First-principles data

Q: What does RPBE//r2SCAN+rVV10 give for the reaction AsH2C(CH3)3(g) + CH3* → AsHC(CH3)3* + CH4(g) (exchange with a surface group; the molecule's H atom bonds to the surface group's C atom, and the rest of the molecule stays on the surface) at a surface In atom at the trench's edge on otherwise clean (001) surface of InAs in the β2(2×4) structure (adjacent As-H group, surface supercell of 2.96 nm²) (remark: not checked against measurements)?
A: The transition-state energy relative to the adsorbed state is 1.22 eV, the ETS relative to separated reactants is 1.23 eV and the backward barrier from the adsorbed products is 1.37 eV.

Q: What does RPBE//r2SCAN+rVV10 give for the etch step (*N)SiF3 + HCl(g) → *NH + SiClF3(g) (HCl breaking the last Si-N back bond; once the site has reacted with 2 HF) on a-Si₃N₄ with 4.3 NH₂/nm² and 4.3 NH/nm² (reacting Si initially has nearest neighbors F at 1.58, 1.58 and 1.58 Å and N at 1.67 Å and loses its bond to the one at 1.67 Å, 1.16 nm² cell) (remark: r2SCAN+rVV10 missed its lab check on barriers; a higher saddle may lie on the way; a proton is already shared or passed in the adsorbed state; its edge-sharing tetrahedra may be unusually reactive; one patch of a glass that a learned potential made; one site of one small amorphous model; the surface is metastable, as it has a lower form)?
A: The intrinsic activation barrier (referenced to the adsorbed reactants) is 1.41 eV and the max(E_later − E_earlier) over all pairs of states on the reaction pathway, desorption included is 1.41 eV.